Calculated properties

We ran hybrid DFT (HSE06) on Cl incorporated on the O sublattice (ClO) in Cs3CuO (P6_3/mmc) (1/6 substitution) (remark: doubtful) and found that its total magnetization of the cell is 1 μ_B.